DFT results

## diaboleite (Pb2Cu(OH)4Cl2)
constrained RPA (on PBEsol's bands without spin) results
ion-to-ion electron-transfer cost over the orbitals' spread due to hopping: 5.63
cRPA U/W ratio of the frontier d bands: 4.58
cRPA Hubbard U for the frontier d bands: 3.7 eV

## lithium cuprate (C2/m, monoclinic)
constrained RPA (on r²SCAN's bands without spin) results
ion-to-ion electron-transfer cost over the orbitals' spread due to hopping: 4.70
cRPA U/W ratio of the frontier d bands: 3.82
cRPA Hubbard U for the frontier d bands: 4.1 eV

## BaCu(SeO3)2 (C2/c, monoclinic)
constrained RPA (on PBEsol's bands without spin) results
ion-to-ion electron-transfer cost over the orbitals' spread due to hopping: 5.81
cRPA U/W ratio of the frontier d bands: 7.36
cRPA Hubbard U for the frontier d bands: 3.3 eV

## potassium tetrafluorocuprate(II) (Cmce, orthorhombic)
constrained RPA (on PBEsol's bands without spin) results
ion-to-ion electron-transfer cost over the orbitals' spread due to hopping: 6.16
cRPA U/W ratio of the frontier d bands: 5.76
cRPA Hubbard U for the frontier d bands: 2.8 eV

## NaBiCu2F8 (I422, tetragonal)
constrained RPA (on r²SCAN's bands without spin) results
ion-to-ion electron-transfer cost over the orbitals' spread due to hopping: 14.71
cRPA U/W ratio of the frontier d bands: 13.32
cRPA Hubbard U for the frontier d bands: 5.6 eV